* tetragonal Au₄ScCa (P4/mmm): r2SCAN mean net atomic charge of Ca from Bader analysis 1.38 e, mean net atomic charge of Sc from Bader analysis 1.71 e, mean net atomic charge of Au from Bader analysis -0.77 e
* La2CrPt3As4 (P-4m2): r2SCAN mean net atomic charge of La from Bader analysis 1.64 e, mean net atomic charge of Cr from Bader analysis 0.70 e, mean net atomic charge of Pt from Bader analysis -0.86 e, mean net atomic charge of As from Bader analysis -0.35 e
* tetragonal IrMn₂S₄ (P4₁22): r2SCAN mean net atomic charge of Mn from Bader analysis 1.27 e, mean net atomic charge of Ir from Bader analysis 0.64 e, mean net atomic charge of S from Bader analysis -0.80 e
* cubic RuCoP (F4̄3m): r2SCAN mean net atomic charge of Co from Bader analysis 0.26 e, mean net atomic charge of Ru from Bader analysis 0.00 e, mean net atomic charge of P from Bader analysis -0.26 e
* trigonal Sc₃N₂S (P3̄m1): r2SCAN mean net atomic charge of Sc from Bader analysis 1.77 e, mean net atomic charge of N from Bader analysis -1.96 e, mean net atomic charge of S from Bader analysis -1.40 e
* orthorhombic RuY₅Sb₂ (Pnma): r2SCAN+rVV10 mean net atomic charge of Y from Bader analysis 1.40 e, mean net atomic charge of Ru from Bader analysis -2.94 e, mean net atomic charge of Sb from Bader analysis -2.04 e
* tetragonal Al₂Pt₂Sr (I4/mmm): r2SCAN mean net atomic charge of Sr from Bader analysis 1.41 e, mean net atomic charge of Pt from Bader analysis -2.61 e, mean net atomic charge of Al from Bader analysis 1.91 e
* tetragonal Al₂NbTi₅ (I4/mmm): r2SCAN mean net atomic charge of Ti from Bader analysis 0.68 e, mean net atomic charge of Nb from Bader analysis -1.37 e, mean net atomic charge of Al from Bader analysis -1.01 e
* monoclinic Cu₃Rh₂Sr₂ (C2/m): r2SCAN mean net atomic charge of Sr from Bader analysis 1.31 e, mean net atomic charge of Rh from Bader analysis -0.91 e, mean net atomic charge of Cu from Bader analysis -0.26 e
* triclinic NSe₂ (P1): r2SCAN+rVV10 mean net atomic charge of N from Bader analysis -0.02 e, mean net atomic charge of Se from Bader analysis 0.01 e
* Y2Co3Ge5 (Ibam): r2SCAN mean net atomic charge of Y from Bader analysis 1.70 e, mean net atomic charge of Co from Bader analysis -0.42 e, mean net atomic charge of Ge from Bader analysis -0.43 e
* C12H10CuIN6 (P-1): r2SCAN+rVV10 mean net atomic charge of Cu from Bader analysis 0.53 e, mean net atomic charge of C from Bader analysis 0.34 e, mean net atomic charge of N from Bader analysis -0.96 e, mean net atomic charge of H from Bader analysis 0.16 e, mean net atomic charge of I from Bader analysis -0.49 e
* ScMoO4Cl (C2/m): r2SCAN mean net atomic charge of Sc from Bader analysis 2.15 e, mean net atomic charge of Mo from Bader analysis 2.78 e, mean net atomic charge of O from Bader analysis -1.06 e, mean net atomic charge of Cl from Bader analysis -0.70 e
* monoclinic NiCu₂GeSe₄ (C2): r2SCAN mean net atomic charge of Cu from Bader analysis 0.44 e, mean net atomic charge of Ni from Bader analysis 0.59 e, mean net atomic charge of Ge from Bader analysis 0.95 e, mean net atomic charge of Se from Bader analysis -0.60 e
* hexagonal TiU₃Ge₅ (P6₃/mcm): r2SCAN mean net atomic charge of U from Bader analysis 1.32 e, mean net atomic charge of Ti from Bader analysis 1.25 e, mean net atomic charge of Ge from Bader analysis -1.04 e
* C40 Al₂W: r2SCAN mean net atomic charge of W from Bader analysis -2.77 e, mean net atomic charge of Al from Bader analysis 1.38 e
* monoclinic IrTe₃ (P2₁/c): r2SCAN+rVV10 mean net atomic charge of Ir from Bader analysis -0.38 e, mean net atomic charge of Te from Bader analysis 0.13 e
* monoclinic Ga₂Rh₈V (C2/m): r2SCAN mean net atomic charge of V from Bader analysis 1.30 e, mean net atomic charge of Rh from Bader analysis -0.31 e, mean net atomic charge of Ga from Bader analysis 0.59 e
* cubic FeRbFr₂F₆ (Fm3̄m): r2SCAN+U mean net atomic charge of Fr from Bader analysis 0.94 e, mean net atomic charge of Rb from Bader analysis 0.90 e, mean net atomic charge of Fe from Bader analysis 2.13 e, mean net atomic charge of F from Bader analysis -0.82 e
* Cd(IO3)2 (P212121): r2SCAN+rVV10 mean net atomic charge of Cd from Bader analysis 1.42 e, mean net atomic charge of I from Bader analysis 2.71 e, mean net atomic charge of O from Bader analysis -1.14 e
* orthorhombic La₅Ge₂Se₂ (Cmce): r2SCAN+rVV10 mean net atomic charge of La from Bader analysis 1.27 e, mean net atomic charge of Ge from Bader analysis -1.68 e, mean net atomic charge of Se from Bader analysis -1.49 e
* orthorhombic GaBa₆Ge₂ (Immm): r2SCAN mean net atomic charge of Ba from Bader analysis 0.95 e, mean net atomic charge of Ga from Bader analysis -1.83 e, mean net atomic charge of Ge from Bader analysis -1.76 e
* orthorhombic PdNiNb (Cmcm): r2SCAN mean net atomic charge of Nb from Bader analysis 1.11 e, mean net atomic charge of Ni from Bader analysis -0.58 e, mean net atomic charge of Pd from Bader analysis -0.53 e
* orthorhombic CuLa₄Si₃ (Pmm2): r2SCAN mean net atomic charge of La from Bader analysis 1.20 e, mean net atomic charge of Cu from Bader analysis -1.01 e, mean net atomic charge of Si from Bader analysis -1.26 e
* monoclinic PaIBr₃ (C2/m): r2SCAN+rVV10 mean net atomic charge of Pa from Bader analysis 2.25 e, mean net atomic charge of I from Bader analysis -0.50 e, mean net atomic charge of Br from Bader analysis -0.58 e
* tetragonal CuIr₂Ti (P4/mmm): r2SCAN mean net atomic charge of Ti from Bader analysis 1.60 e, mean net atomic charge of Ir from Bader analysis -0.86 e, mean net atomic charge of Cu from Bader analysis 0.11 e
* tetragonal GaTaMn₂ (P4/mmm): r2SCAN mean net atomic charge of Mn from Bader analysis -0.07 e, mean net atomic charge of Ta from Bader analysis 0.58 e, mean net atomic charge of Ga from Bader analysis -0.45 e
* cubic Mn₄MgCu₃O₁₂ (Im3̄): r2SCAN+U mean net atomic charge of Cu from Bader analysis 1.23 e, mean net atomic charge of Mg from Bader analysis 1.80 e, mean net atomic charge of Mn from Bader analysis 2.03 e, mean net atomic charge of O from Bader analysis -1.13 e
* tetragonal RhCoLaSi₂ (I4̄m2): r2SCAN mean net atomic charge of La from Bader analysis 1.56 e, mean net atomic charge of Co from Bader analysis -0.30 e, mean net atomic charge of Rh from Bader analysis -1.24 e, mean net atomic charge of Si from Bader analysis -0.01 e
* rhombohedral IrRh₃B₃ (R3̄): r2SCAN mean net atomic charge of Rh from Bader analysis -0.07 e, mean net atomic charge of Ir from Bader analysis -0.37 e, mean net atomic charge of B from Bader analysis 0.19 e
* monoclinic MnAg₂F₈ (C2/m): r2SCAN+U mean net atomic charge of Ag from Bader analysis 1.33 e, mean net atomic charge of Mn from Bader analysis 2.27 e, mean net atomic charge of F from Bader analysis -0.62 e
* beta-MoMgO₄: r2SCAN mean net atomic charge of Mg from Bader analysis 1.78 e, mean net atomic charge of Mo from Bader analysis 2.76 e, mean net atomic charge of O from Bader analysis -1.14 e